Computed values

gas-phase dissociative ionization e⁻ + Ti(NMe2)(OH) → Ti(NMe2) + OH⁺ + 2 e⁻ / B2GP-PLYP-D3(BJ)//ωB97X-D3(BJ) (remark: not checked against measurements; a ground state's spin is unsure) / 0 K thermochemical threshold energy: 18.24 eV
gas-phase ion-pair formation e⁻ + ZnMe(OH) → Zn(OH)⁻ + CH3⁺ + e⁻ / PBE0-D3(BJ)//ωB97X-D3(BJ) (remark: not checked against measurements) / 0 K thermochemical threshold energy: 11.66 eV
gas-phase ion-pair formation e⁻ + SnMe2Cl2 → SnMeCl2⁻ + CH3⁺ + e⁻ / r2SCAN-D4//ωB97X-D3(BJ) (remark: not checked against measurements) / 0 K thermochemical threshold energy: 9.75 eV
gas-phase ion-pair process e⁻ + VO2(OH) → VO2⁺ + OH⁻ + e⁻ / CCSD(T)//ωB97X-D3(BJ) (remark: not checked against measurements; some of this molecule's thresholds have a large triples correction) / 0 K thermochemical threshold energy: 11.39 eV
dissociative ionization of gas-phase SnH2(PH3) by electron impact to give SnH(PH3)⁺ + H + 2e⁻ / CCSD(T)//ωB97X-D3(BJ) (remark: not checked against measurements) / 0 K thermochemical threshold energy: 9.09 eV
gas-phase dissociative electron attachment e⁻ + ZnMe(NSi2H6) → Zn(NSi2H6) + CH3⁻ / r2SCAN-D4//ωB97X-D3(BJ) (remark: not checked against measurements) / 0 K thermochemical threshold energy: 3.18 eV
dissociative ionization of gaseous SeH(NH2) into Se(NH2) + H⁺ + 2 e⁻ by electron impact / ωB97M-V//ωB97X-D3(BJ) (remark: not checked against measurements) / 0 K thermochemical threshold energy: 16.22 eV
gas-phase dissociative electron attachment e⁻ + Mg(NMe2) → Mg + NMe2⁻ / ωB97M-V//ωB97X-D3(BJ) (remark: not checked against measurements) / 0 K thermochemical threshold energy: 0.56 eV